{"compound": "ReWS3Se", "space_group": "No. 156", "method": "GGA-PBEsol", "D(E) averaged from about 0.4 eV below to about 0.4 eV above E_F [states/eV per atom]": 0.498, "spin polarisation in the vicinity of the Fermi level [%]": 8.49, "maximum atom-resolved spin moment [μ_B]": 0.249}
{"compound": "LiTaO2", "space_group": "No. 156", "system": "P3m1 configuration, 38% heteroatomic pairs", "method": "r²SCAN", "D(E) averaged from about 0.4 eV below to about 0.4 eV above E_F [states/eV per atom]": 0.251, "configurational energy (P63/mmc ordering taken as zero) [meV atom⁻¹]": 314.2}
{"compound": "Ru4Rh2NiAl7", "space_group": "C2/m", "system": "at 6 GPa", "method": "HSE", "D(E) averaged from about 0.4 eV below to about 0.4 eV above E_F [states/eV per atom]": 0.193}
{"compound": "FeIr3", "space_group": "No. 63", "method": "r²SCAN", "D(E) averaged from about 0.4 eV below to about 0.4 eV above E_F [states/eV per atom]": 0.882, "maximum atom-resolved spin moment [μ_B]": 3.157}
{"compound": "Sc4Mn2Fe2Si3Ge", "space_group": "No. 6", "system": "+3% isotropic strain within the (010) plane", "method": "vdW-DF2", "D(E) averaged from about 0.4 eV below to about 0.4 eV above E_F [states/eV per atom]": 0.907, "spin polarisation in the vicinity of the Fermi level [%]": -5.91, "maximum atom-resolved spin moment [μ_B]": 2.204}
{"compound": "Mg4Pd2GaAl", "space_group": "P-6m2", "method": "TPSS", "remark": "doubtful: the k-mesh, or the interpolation on it, may be too coarse", "D(E) averaged from about 0.4 eV below to about 0.4 eV above E_F [states/eV per atom]": 0.291}
{"compound": "Re3MoS4Te4", "space_group": "No. 160", "method": "DFT-LDA", "D(E) averaged from about 0.4 eV below to about 0.4 eV above E_F [states/eV per atom]": 0.312}
{"compound": "WV3O8", "space_group": "No. 10", "method": "GGA-PBEsol", "D(E) averaged from about 0.4 eV below to about 0.4 eV above E_F [states/eV per atom]": 0.481, "spin polarisation in the vicinity of the Fermi level [%]": 62.75, "maximum atom-resolved spin moment [μ_B]": 1.337}
{"compound": "La2Pd3PtAgGa3", "space_group": "No. 8", "system": "-3% isotropic strain within the (001) plane", "method": "r²SCAN", "remark": "doubtful: it relaxed to a cell whose proportions differ from the given one's by over 8%", "D(E) averaged from about 0.4 eV below to about 0.4 eV above E_F [states/eV per atom]": 0.538, "ΔE vs. the undeformed cell [meV atom⁻¹]": 4.471, "average in-plane stress (σ_xx + σ_yy)/2 (tensile > 0) [GPa]": -0.599}
{"compound": "Cu2SnSb", "space_group": "No. 26", "system": "with the lattice vectors of Au2SnSb", "method": "GGA-PBEsol", "remark": "doubtful", "D(E) averaged from about 0.4 eV below to about 0.4 eV above E_F [states/eV per atom]": 0.469}
{"compound": "Ti2Al3Pt3", "space_group": "No. 166", "method": "WC", "remark": "doubtful: the average over energy may be far from the value at the Fermi level itself, and can even change the other way", "D(E) averaged from about 0.4 eV below to about 0.4 eV above E_F [states/eV per atom]": 0.643}
{"compound": "MnAl2Ge", "space_group": "No. 63", "system": "without spin polarization", "method": "r²SCAN", "D(E) averaged from about 0.4 eV below to about 0.4 eV above E_F [states/eV per atom]": 0.564, "energy difference ΔE with respect to the ferromagnetically initialised state [meV per Mn atom]": 158.9}